Computed values

Q: What does r²SCAN+rVV10 give for a single W adatom on 1.5%-biaxially-tensile-strained monolayer WSe₂ (remark: this method missed its lab check on barriers; the adatom is metastable, as it's lower once it enters or rearranges the surface)?
A: The E_a for hopping along the fast-diffusion direction is 0.292 eV.

Task: estimate the r²SCAN+rVV10 result for a Pt self-adatom on Pt(111) in the presence of 0.25 ML I (remark: not checked against measurements; the adatom is metastable, as it's lower once it enters or rearranges the surface; it may sink or react before it hops; the slab's magnetism may be an artefact; the added element's arrangement is assumed).
Answer: E_a for hopping along the fast-diffusion direction 0.522 eV

Task: estimate the r²SCAN+rVV10 result for a single Ir adatom on Zr(0001) (remark: this method missed its lab check on barriers; the adatom is metastable, as it's lower once it enters or rearranges the surface; the slab's magnetism may be an artefact).
Answer: E_a for hopping along the fast-diffusion direction 0.432 eV

Task: estimate the r²SCAN+rVV10 result for a single Co adatom on Cu(100) with Au in a quarter of its top layer (remark: not checked against measurements; the added element's arrangement is assumed).
Answer: E_a for hopping along the fast-diffusion direction 0.652 eV

Q: What does r²SCAN+rVV10 give for a single Pb adatom on Al(111) (remark: this method missed its lab check on barriers)?
A: The E_a for hopping along the fast-diffusion direction is 0.032 eV.

Q: What does DFT (PBEsol) give for a single Mg adatom on the Hf(0001) surface (remark: the same calculation in r2SCAN+rVV10 missed its lab check on barriers)?
A: The E_a for hopping along the fast-diffusion direction is 0.091 eV.

Task: estimate the RPBE result for a single Si adatom on Rh(100) (remark: the same calculation in r2SCAN+rVV10 missed its lab check on barriers).
Answer: E_a for hopping along the fast-diffusion direction 1.237 eV and activation barrier for atomic exchange between the adatom and the surface layer 0.822 eV

Task: estimate the RPBE result for a single Al adatom on Ru(0001) under 1.5% of biaxial compression (remark: not checked against measurements).
Answer: E_a for hopping along the fast-diffusion direction 0.145 eV

Q: What does r²SCAN+rVV10 give for one Ru adatom on strained Au(111) (ε_xx = ε_yy = +3%) (remark: not checked against measurements; the adatom is metastable, as it's lower once it enters or rearranges the surface)?
A: The E_a for hopping along the fast-diffusion direction is 0.114 eV.

Q: What does DFT (PBEsol) give for a single Mn adatom on Mo(110) under 3% of biaxial compression (remark: not checked against measurements)?
A: The E_a for hopping along the fast-diffusion direction is 0.297 eV.

Task: estimate the r²SCAN+rVV10 result for a single Rh adatom on bare β-Mo2N(001) (remark: this method missed its lab check on barriers; the slab's magnetism may be an artefact).
Answer: E_a for hopping along the fast-diffusion direction 0.996 eV and hopping diffusion barrier along the second easiest direction 1.036 eV

Q: What does rev-vdW-DF2 give for a single Sb atom adsorbed on the H-passivated Si(100)-2×1 surface with one H per dimer atom (remark: the same calculation in r2SCAN+rVV10 missed its lab check on barriers)?
A: The E_a for hopping along the fast-diffusion direction is 1.800 eV and the hopping diffusion barrier along the second easiest direction is 1.808 eV.